Calculated properties

Within TASK, O vacancy with 2 added Cl atoms near the amorphous Al2O3/amorphous InGaZnO4 interface (0.6 Å from interface 1 on the amorphous Al2O3 side) (remark: one site in one model; one charge is only metastable; the glass itself may hold the carrier; the same calculation in HSE06 missed its lab check) is found to have a transition level above valence band of amorphous InGaZnO4 (+2/+1) of -0.16 eV, a transition level above valence band of amorphous InGaZnO4 (+2/0) of -0.29 eV and a transition level above valence band of amorphous InGaZnO4 (+1/0) of -0.42 eV. Within r2SCAN+rVV10, an inhibitor layer of trimethoxy(phenyl)silane (bound by SiPh(OMe)3 + H* → SiC8H11O2* + CH4O) on a-Si3N4 with 4.3 NH2/nm² and 4.3 NH/nm² (lateral cell area: 1.16 nm²) (remark: this method missed its lab check on layers' densities and losses; one patch of a glass that a learned potential made; the slab has a lower form; this layer may not form) is found to have a saturation coverage (until sites run out or further molecules gain over 0.5 eV less than the first) of 1.7 molecules per nm². the reaction Al(CH3CH(CH2)CH3)3* + Ni(tmeda)Cl2* → Al(CH3CH(CH2)CH3)3Cl* + Ni(tmeda)Cl* on Al/Ni-terminated NiAl(110) (tmeda: tetramethylethylenediamine) was studied in optB88-vdW//rev-vdW-DF2 (remark: the same calculation in rev-vdW-DF2 missed its lab check; only an estimate, as no saddle converged; the top lies below the separated reactants or products), where its activation barrier from the separately adsorbed reactants equals -0.04 eV. The reaction NMe3 → C3H8N* + H* (by C-H scission, with the H going to the surface's N; NMe3 = trimethylamine) on bare TiN(100) surface (lateral cell area: 1.16 nm²) was studied in RPBE//r2SCAN+rVV10 (remark: not checked against measurements), where its reaction energy (from the separated reactants to the adsorbed products) equals 1.69 eV. Within HSE06 ΔSCF on r2SCAN geometries, Si on Hf's site next to interstitial O in HfZrO4 in Pc (polar orthorhombic phase, Hf and Zr in alternate (001) planes, charge +2, on the O site with 2 Hf at 2.13 to 2.25 Å and 2 Zr at 2.13 to 2.26 Å, atom: Si with 4 O at 1.63 to 1.74 Å, part of the defect) (remark: such values missed their lab check; the frozen core may make Si's shifts 10 to 20% too large) is found to have a core-level Si 2p binding-energy shift (relative to Si on Hf's site at charge 0) of 0.36 eV. the gas-phase dissociation Ti(NEtMe)2 → Ti(NEtMe) + NEtMe was studied in ωB97M-V//ωB97X-D3(BJ) (remark: not checked against measurements; a ground state's spin is unsure), where its bond dissociation energy at 0 K equals 3.48 eV. SiBrCH3 adspecies on the Si termination of C54 TiSi2(111) was studied in rev-vdW-DF2, where its shortest bond from adsorbate Si to surface Ti equals 2.53 Å, its shortest bond from adsorbate Si to surface Si equals 2.55 Å, its C-H bond length within the adsorbate equals 1.10 Å, its C-Si bond length within the adsorbate equals 1.89 Å and its Si-Br bond length within the adsorbate equals 2.31 Å. Within vdW-DF2, NO adsorbed on Mo(110)-(2×1)-O with 0.5 ML O in threefold hollows (intact molecule, surface coverage 0.89 nm^-2) (remark: not checked against measurements; a bond of the surface opens) is found to have an adsorption energy (negative if bound) of -2.26 eV.